Calculated properties

With r2SCAN+rVV10 on rev-vdW-DF2 geometries, we obtain for an ordered monolayer of the thiol C12H26S (R-SH → RS* + ½ H2, R = dodecyl) on unmodified aluminum (111) (4.15 × 10¹⁴ molecules/cm², 2 per cell) (remark: this kind of calculation missed its lab check; such changes were mostly too negative; a thicker slab binds a little more weakly) a change in work function after coating (Δφ) of -0.91 eV.

With rev-vdW-DF2, we obtain for an ordered monolayer of the phosphonic acid C8H19O3P (R-PO(OH)2 → RPO3H* + ½ H2, R = octyl) on unmodified nickel (111) (3.85 × 10¹⁴ molecules/cm², 1 per cell) (remark: this kind of calculation missed its lab check; such changes were mostly too negative) a change in work function after coating (Δφ) of -1.17 eV.

With BEEF-vdW on rev-vdW-DF2 geometries, we obtain for an ordered monolayer of the sulfonic acid C18H38O3S (R-SO3H → RSO3* + ½ H2, R = octadecyl) on unmodified platinum (111) (3.75 × 10¹⁴ molecules/cm², 1 per cell) (remark: this kind of calculation missed its lab check; such changes were mostly too negative) a change in work function after coating (Δφ) of -0.06 eV.

With rev-vdW-DF2, we obtain for an ordered monolayer of the carboxylic acid C12H24O2 (R-COOH → RCOO* + ½ H2, R = undecyl) on pristine RuAl(110) (3.19 × 10¹⁴ molecules/cm², 2 per cell) (remark: this kind of calculation missed its lab check; r2SCAN+rVV10's magnetism here may be an artefact; such changes were mostly too negative) a change in work function after coating (Δφ) of -1.16 eV.